DFT (PBEsol) predicts that a (10-10) film of RhIn2 (about 13 Å thick, with Ga for the outermost In) has an average nearest-neighbor distance of 2.625 angstrom, a thickness t measured between outermost atomic centres of 10.65 angstrom and a nearest-neighbor distance between a substituted site and the rest of the film of 2.458 angstrom.
rVV10 gives a freestanding sheet of NiS6F2 (C2/m, #12) (2 ML) (remark: not the ground state) an average nearest-neighbor distance of 2.112 angstrom, a thickness t measured between outermost atomic centres of 8.985 angstrom and a mean interlayer spacing ⟨d⟩ of 5.532 angstrom.
DFT (r2SCAN) predicts that the (001) surface of LaAgZn2 (Pnma) (10.2 Å film) has an average nearest-neighbor distance of 2.720 angstrom, a height difference between the highest and lowest nuclei in the film of 8.420 angstrom and a min. internuclear distance of 2.555 angstrom.
hybrid DFT (HSE06) gives a (110) slab of NaLiZnSe2 (sodium lithium zinc selenide) (C2/m, #12) (7.6 Å thin film) an average nearest-neighbor distance of 2.454 angstrom, a height difference between the highest and lowest nuclei in the film of 7.558 angstrom and a min. internuclear distance of 2.219 angstrom.
DFT (r2SCAN) gives a (10-10) slab of Ru-Ir compound Ru2Ir (P-3m1, #164) (9.4 Å thin film) an average nearest-neighbor distance of 2.612 angstrom, a height difference between the highest and lowest nuclei in the film of 7.594 angstrom and a min. internuclear distance of 2.581 angstrom.
DFT (r2SCAN) gives the (11-20) surface of CoAl (P3m1) (5.3 Å film) an average nearest-neighbor distance of 2.395 angstrom, a height difference between the highest and lowest nuclei in the film of 4.354 angstrom and a min. internuclear distance of 2.303 angstrom.
DFT (r2SCAN) gives a (110) slab of In-Ga-Bi compound In6GaBi2 (C2/m, #12) (9.3 Å thin film) an average nearest-neighbor distance of 2.963 angstrom, a height difference between the highest and lowest nuclei in the film of 7.985 angstrom and a min. internuclear distance of 2.856 angstrom.
DFT (r2SCAN) gives a (100) slab of Ti3MoN2 (titanium molybdenum nitride) (C2/m, #12) (4.2 Å thin film) an average nearest-neighbor distance of 2.085 angstrom, a height difference between the highest and lowest nuclei in the film of 2.485 angstrom and a min. internuclear distance of 2.032 angstrom.
DFT (r2SCAN) predicts that the (110) surface of V8Ru (I4/mmm) (12.6 Å film) has an average nearest-neighbor distance of 2.523 angstrom, a height difference between the highest and lowest nuclei in the film of 10.40 angstrom and a min. internuclear distance of 2.518 angstrom.
hybrid DFT (HSE06) predicts that the (100) surface of MgCd4Se5 (I-4) (19.1 Å film) has an average nearest-neighbor distance of 2.573 angstrom, a height difference between the highest and lowest nuclei in the film of 18.84 angstrom and a min. internuclear distance of 2.442 angstrom.
hybrid DFT (HSE06) gives an YCuSTe(010) slab (P21/c, #14) (11.0 Å thin film) an average nearest-neighbor distance of 2.452 angstrom, a height difference between the highest and lowest nuclei in the film of 10.53 angstrom and a min. internuclear distance of 2.271 angstrom.
hybrid DFT (HSE06) gives the (110) surface of KVCl6 (F-43m) (10.2 Å film) an average nearest-neighbor distance of 2.358 angstrom, a height difference between the highest and lowest nuclei in the film of 10.61 angstrom and a min. internuclear distance of 2.172 angstrom.